Calculated properties

Sc<sub>2</sub>Te<sub>3</sub> (scandium(III) telluride) (R-3) by r2SCAN+D3(BJ) → calculated direct band gap 0.596 eV